Crystal, Symmetry, Case, Functional, Remark, Result, experimental value
FeAl, No. 221, "Zn incorporated on the Al sublattice, substituted fraction x = 1/16", DFT (PBEsol), -, density of states within about 0.4 eV of the Fermi level 1.100 states/eV per atom; spin polarisation near the Fermi level -58.68 %; net spin moment of the cell 11.78 μB; largest spin moment on one atom 1.193 μB, -
TiGeSi, C2/c, "(001) surface, 6.5 Å film", r2SCAN meta-GGA, -, surface energy 1.82 J/m2, -
ScLiSn, F-43m, "Zn substituting for Li, 1 in 8", PET-OMAD-S (machine-learned potential), -, substitution energy -0.27 eV, -
MgSiO3, -, "(100)-oriented slab, ~12 Å thick, indexed on the ordered crystal's axes", HSEsol, -, electron affinity 2.75 eV, -
Ta3W3Al2, No. 155, "Si incorporated on the Al sublattice, x_Si = 25%", SCAN, doubtful, density of states within about 0.4 eV of the Fermi level 0.583 states/eV per atom, -
W2GeSi3, Amm2, "(010) surface, 4.6 Å film", DFT-LDA, -, work function 4.70 eV, -
PdTeSe(010) slab, No. 12, slab thickness = 5.9 Å, RPBE, -, work function 4.88 eV, -
CdP2SnS6, No. 148, "two-dimensional crystal, 2 monolayers", DFT-LDA, doubtful: it includes the strain energy of another functional's geometry, cleavage energy 0.25 J/m2, -
Y4Hf2TiSnO14, No. 12, -, HSEsol, -, calculated band gap 4.69 eV, -
ordered Ge0.5Si0.5O2(010) slab, No. 65, slab thickness = 12.3 Å, MS2, -, electron affinity 5.36 eV, -
t-BaSnF4, -, "two-dimensional crystal, 2 monolayers", DFT-LDA, -, calculated band gap 3.47 eV, -
TaRu2Al(110) slab, No. 123, slab thickness = 4.4 Å, r2SCAN meta-GGA, doubtful: it includes the strain energy of another functional's geometry, surface energy 2.54 J/m2, -
ZrGeTe(100) slab, No. 129, slab thickness = 15.5 Å, DFT (PBEsol), -, mean distance to the nearest neighbour 2.808 Å; distance between the film's outermost nuclei 13.80 Å; shortest distance between two atoms 2.642 Å, -
MoWS4, P-6m2, "neutral W vacancy, 24-atom cell, from the pure elements", DFT (PBE), doubtful: it includes the strain energy of another functional's geometry, formation energy 6.21 eV, -
TiCoSi(001) slab, No. 62, slab thickness = 13.8 Å, rev-vdW-DF2, -, work function 3.73 eV, -
AlSb(110) slab, No. 216, slab thickness = 8.7 Å, DFT (PBE), -, ionization energy 4.72 eV, "ionisation energy 5.15 eV (single crystal, (110) face, photoelectric threshold)"
HfSiC2, R3m, "(11-20) surface, 9.9 Å film", HSE06@PBE, -, ionization energy 4.13 eV, -
ordered Zr0.2Ti0.8N, No. 87, -, r2SCAN meta-GGA, -, density of states within about 0.4 eV of the Fermi level 0.404 states/eV per atom, -
LaYO3, P3m1, "(11-20) surface, 7.6 Å film", DFT (PBEsol), -, electron affinity 1.33 eV, -
BiRuO3(11-20) slab, No. 161, slab thickness = 8.7 Å, DFT (PBE), -, work function 4.58 eV, -
YLuSi2O7, No. 5, -, MACE-MPA-0 (machine-learned potential), -, shear modulus (Hill average) 63.67 GPa; Young's modulus (Hill average) 166.1 GPa; highest zone-centre vibration of the computed cell 1039 cm⁻¹; energy of mixing from Lu2Si2O7 and Y2Si2O7 in the C2/m structure -0.733 meV/atom; Poisson's ratio (Hill average) 0.305; longitudinal speed of sound in a polycrystal 6.737 km/s, -
TeS3(111) slab, No. 229, slab thickness = 9.6 Å, DFT (PBE), -, mean distance to the nearest neighbour 2.397 Å; distance between the film's outermost nuclei 9.567 Å; shortest distance between two atoms 2.204 Å, -
Cd2SnO4(010) slab, No. 55, slab thickness = 5.0 Å, DFT-LDA, doubtful: it includes the strain energy of another functional's geometry, surface energy 1.15 J/m2, -
MgZnSi2As4, No. 82, -, DFT (PBEsol), -, bulk modulus 69 GPa, -